- P migration along O-Si⁴⁺-O at the Si(110)/SiO₂ interface under -2.0% strain (model C, around site 28, Si-O-Si angles 142° and 130°): PET-MAD (a learned potential) ΔEf referenced to the same atom in the Si crystal 5.59 eV, site energy difference (final site minus initial site) -1.26 eV
- silicon atom jump along the Si⁰–Sn–O pathway, where tin replaces Si³⁺, in model A of the Si(001)–SiO₂ interface (entry 1, with Si–Si length 2.39 Å and Si–O–Si bond angle 118°): PET-MAD (a learned potential) ΔEf referenced to the same atom in the Si crystal 3.95 eV, site energy difference (final site minus initial site) -2.52 eV
- O hopping along Ge(for Si³⁺)-CH2(for O)-Si⁴⁺ at a Si(001)/SiO2 interface, model A (across 1: Si-O-Si 118°) at -4.0% strain: HSE06 (VASP, on a learned potential's structure, spin orbit: False) ΔEf referenced to the same atom in the Si crystal 1.91 eV, energy barrier for the hop 1.57 eV
- Si jump along O-Si⁴⁺-O around site 16 (Si-O-Si bond angles of 139° and 152°) in Si(111)/SiO₂ interface model A strained by +5.0%: PET-MAD (a learned potential) ΔEf referenced to the same atom in the Si crystal 4.16 eV, energy barrier for the hop 0.797 eV
- Si(001)/SiO₂ interface (model A, -7.0% strain) with Te hopping along the O–Si⁴⁺–O segment around site 29 (Si–O–Si bond angles: 148°, 165°): PET-MAD (a learned potential) ΔEf referenced to the same atom in the Si crystal 1.79 eV, energy barrier for the hop 3.58 eV
- O–Si(IV)–O diffusion step for arsenic at the model D interface between Si(111) and SiO₂ (around site 20, with Si–O–Si angles of 140° and 155°): PET-MAD (a learned potential) ΔEf referenced to the same atom in the Si crystal 4.02 eV, site energy difference (final site minus initial site) 0.463 eV
- Pb hopping along CH2(for O)-Si⁴⁺-O at a Si(110)/SiO2 interface, model D (around 29: Si-O-Si 158° and 144°) at +4.7% strain: HSE06 ΔEf referenced to the same atom in the Si crystal 2.26 eV, site energy difference (final site minus initial site) -0.667 eV
- Si(111)/SiO₂ interface (model A, -2.4% strain) with Ba hopping along the O–Si⁴⁺–O segment around site 1 (Si–O–Si bond angles: 117°, 117°): PET-MAD (a learned potential) ΔEf referenced to the same atom in the Si crystal -7.43 eV, site energy difference (final site minus initial site) 3.65 eV
- S hopping along Si⁴⁺-Se(for O)-Si⁴⁺ in amorphous SiO2, model A (across 31: Si-O-Si 142°): r2SCAN (VASP, relaxed) ΔEf referenced to the same atom in the Si crystal -0.748 eV, site energy difference (final site minus initial site) 0.0702 eV
- Si hopping along CH2(for O)-Si⁴⁺-NH(for O) at a Si(001)/SiO2 interface, model A (around 19: Si-O-Si 144° and 155°): PET-MAD (a learned potential) ΔEf referenced to the same atom in the Si crystal 3.30 eV, site energy difference (final site minus initial site) 0.370 eV
- P migration along Si²⁺–O–Ge (Ge substituting for Si⁴⁺) at the Si(001)/SiO₂ interface (model A, across 27, ∠Si–O–Si = 161°): HSE06 (CP2K, on a learned potential's structure) ΔEf referenced to the same atom in the Si crystal 3.39 eV, energy barrier for the hop 1.02 eV
- P diffusion jump along (NH)_O–Si⁴⁺–O in Si(110)/SiO₂ interface model C with an applied strain of -3.0% (around site 30, ∠Si–O–Si = 156° and 147°): HSE06 ΔEf referenced to the same atom in the Si crystal 3.82 eV, site energy difference (final site minus initial site) 0.595 eV
- interfacial H migration in Si(111)/SiO₂ (model E, O-Si⁴⁺-O path around site 1, θ(Si-O-Si) = 121° and 128°, strain ε = -1.5%): PET-MAD (a learned potential) ΔEf referenced to the same atom in the Si crystal 0.0768 eV, energy barrier for the hop 0.968 eV
- S jump across Si(II)-O-Si(IV) bridge no. 15 (bond angle 142°) in model A of the SiO₂/Si(001) interface: r2SCAN (VASP, on a learned potential's structure) ΔEf referenced to the same atom in the Si crystal 1.34 eV, site energy difference (final site minus initial site) 0.391 eV
- O hopping along Si²⁺-NH(for O)-Si²⁺ at a Si(001)/SiO2 interface, model A (across 10: Si-O-Si 139°): HSE06 (VASP, on a learned potential's structure) ΔEf referenced to the same atom in the Si crystal 2.86 eV, energy barrier for the hop 1.13 eV
- carbon jump from O-site NH via Si⁴⁺ to O, around site 8 (Si-O-Si bond angles 129° and 153°) in model A of the Si(110)/SiO₂ interface: PET-MAD (a learned potential) ΔEf referenced to the same atom in the Si crystal 2.95 eV, site energy difference (final site minus initial site) 1.31 eV